Computed values

[DFT (PBEsol)] Ba2TiSnO6 (space group Fm-3m): V/N = 13 Å³/atom
[PET-OMat-S+D3(BJ) (machine-learned potential)] CaCdAsI (space group Pmm2): V/N = 38 Å³/atom